Ca4PdPtAu2P4 (Imm2); DFT-PBEsol; v_t (polycrystal): 2.459 km/s; Debye temperature from elastic wave velocities: 301.4 K
orthorhombic ordered Mg₀.₄Zn₀.₂Cd₀.₄O (No. 44); MACE-MPA-0 (machine-learned potential); v_t (polycrystal): 2.510 km/s; Debye temperature from elastic wave velocities: 349.0 K
orthorhombic B₄Ba₂CoIr₂Rh (No. 21); MACE-MPA-0 (machine-learned potential); v_t (polycrystal): 2.261 km/s; Debye temperature from elastic wave velocities: 287.6 K
monoclinic ordered Rb₀.₅K₀.₅SbS₂ (No. 5); DFT-PBEsol; v_t (polycrystal): 1.546 km/s; Debye temperature from elastic wave velocities: 164.5 K
monoclinic KLaRbS₄Y (No. 10); DFT-HSE06; v_t (polycrystal): 2.694 km/s; Debye temperature from elastic wave velocities: 291.6 K
Ag10CoNi (I4/mmm); DFT-PBEsol; v_t (polycrystal): 1.930 km/s; Debye temperature from elastic wave velocities: 258.7 K
monoclinic ordered Hg₀.₅Zn₀.₅Se₀.₇₅S₀.₂₅ (No. 5); DFT-PBEsol; v_t (polycrystal): 1.768 km/s; Debye temperature from elastic wave velocities: 203.7 K
K3RbSeTe (R3m); MACE-MPA-0 (machine-learned potential); v_t (polycrystal): 1.664 km/s; Debye temperature from elastic wave velocities: 155.7 K
rhombohedral ordered In₀.₁₂₅Ga₀.₅Al₀.₃₇₅As (No. 160); DFT-PBEsol; v_t (polycrystal): 2.852 km/s; Debye temperature from elastic wave velocities: 330.1 K
trigonal AlGeP (No. 156); DFT-PBEsol; v_t (polycrystal): 3.718 km/s; Debye temperature from elastic wave velocities: 443.5 K
SrGeS2 (Pm); DFT-PBEsol; v_t (polycrystal): 2.710 km/s; Debye temperature from elastic wave velocities: 317.2 K
PdPt3Al8 (Pm-3m); PET-OMAD-S (machine-learned potential); v_t (polycrystal): 2.495 km/s; Debye temperature from elastic wave velocities: 324.1 K